Calculated properties

ordered AlTe0.25Se0.25S0.5 (P3m1), Si_Al (site 3 of 4), 1 in 16; PBE+D3(BJ); energy of substitution: 1.89 eV
HfSnS2Se2 (P3m1), F_S (next to 3 Hf), 1 in 8; LDA (remark: doubtful: it includes the strain energy of another functional's geometry); energy of substitution: -1.86 eV
stannite Cu2CdSnTe4, Pd_Cu, 1 in 8; PBEsol; energy of substitution: 0.08 eV
MoCo2 (Fd-3m), Cu_Co, 1 in 16; MACE-MPA-0 (machine-learned potential); energy of substitution: 0.48 eV
Pt2Al3 (P-3m1), In_Al (11-fold site), 1 in 18; PW91 (remark: doubtful: it includes the strain energy of another functional's geometry); energy of substitution: 1.17 eV
InSb (P3m1), Pb_In, 1 in 18; PBE (remark: doubtful: it includes the strain energy of another functional's geometry); energy of substitution: 0.68 eV
ordered Mg0.5Zn0.5O (P-4m2), Al_Zn, 1 in 8; SevenNet-0+D3(BJ) (machine-learned potential); energy of substitution: -2.79 eV
α-BiFeO3, Sn_Bi, 1 in 6; PBE; energy of substitution: 0.10 eV